Computed values

Formula & Space group & Functional & Total magnetic moment per atom [Bohr magnetons per atom] \\
\hline
Pa$_{3}$IBr$_{7}$ & #156 & r2SCAN+rVV10 & 0.45 \\
BePuO$_{5}$H & #15 & r2SCAN & 0.00 \\
CrMnGeO$_{6}$ & #102 & r2SCAN+U & 0.00 \\
Rb3CeTh2Se6 & C2/m & r2SCAN+rVV10 & 0.15 \\
WHBr6 & P-1 & r2SCAN+U+rVV10 & 0.00 \\
MnRh5Pt2 & I4/mmm & r2SCAN & 0.00 \\
GaNi$_{3}$Mn & #15 & r2SCAN & 0.00 \\
ULi$_{2}$Te$_{3}$ & #12 & r2SCAN+rVV10 & 0.33 \\